* Al3RuTa2 (P63/mmc): PBEsol enthalpy of formation -0.42 eV per atom
* CGe4Sn3 (R3m): MACE-MPA-0 (machine-learned potential) cell volume per atom 24.2 Å3/atom